* PdFe2 (C2/c): DFT (PBEsol) V/N 12.7 Å^3/atom
* theta-Al2O3: DFT (PBE) shortest O nearest-neighbour distance 1.771 Å, distance from O to its farthest first-shell neighbor 2.022 Å
* CoAg2Cu (R3m), [0001] axis strained uniaxially by -1%: DFT (PBE) unit-cell parameter a 2.763 Å, lattice constant c 26.73 Å, theoretical density 9.535 g/cm3, average nearest-neighbor distance 2.629 Å, shortest Cu nearest-neighbour distance 2.510 Å, distance from Cu to its farthest first-shell neighbor 2.763 Å
* WMoTe4 (P-3m1), biaxially strained by -1.5% in the (0001) plane: rev-vdW-DF2 V/N 24.8 Å^3/atom